DFT results

[r2SCAN + a Boltzmann size-effect model] RhBe (space group Pm-3m), (001) top surface, current in that plane and perpendicular to [100], single crystal with fully diffuse surfaces (remark: not checked against measurements; its bulk resistivity comes from a calculation that missed its lab check): 295 K resistivity of a square nanowire, 5 nm × 5 nm cross-section = 15.8 μΩ-cm, 295 K resistivity of a square nanowire, 10 nm × 10 nm cross-section = 10.9 μΩ-cm, 295 K resistivity of a square nanowire, 20 nm × 20 nm cross-section = 8.36 μΩ-cm
[r2SCAN + a Boltzmann size-effect model] Ta3B2 (space group P4/mbm), (100) top surface, current along [001], single crystal with fully diffuse surfaces (remark: not checked against measurements; its bulk resistivity comes from a calculation that missed its lab check): 295 K resistivity of a square nanowire, 5 nm × 5 nm cross-section = 27.8 μΩ-cm, 295 K resistivity of a square nanowire, 10 nm × 10 nm cross-section = 17.4 μΩ-cm, 295 K resistivity of a square nanowire, 20 nm × 20 nm cross-section = 11.9 μΩ-cm